Calculated properties

We ran r²SCAN on Sr2SbAsO6 (C2/m) (remark: doubtful: the cell and its end members may not have kept one structure) and found that its ΔE_mix vs. C2/m SrSbO₃ and C2/m SrAsO₃ is -14.07 meV/atom.